{"formula": "single W adatom at a square-microfacet (A-type) step on the Zn(0001) surface", "xc": "r2SCAN+rVV10", "remark": "the adatom is metastable, as it's lower once it enters or rearranges the surface; the adatom is partly embedded, or the surface buckles under it; probably depends on the cell's size", "d(Zn)_min at the bottom of the step [Å]": 2.42, "qB at the foot of the step [e]": 0.15, "absolute value of the Hirshfeld magnetic moment at the step's foot [μ_B]": 0.00}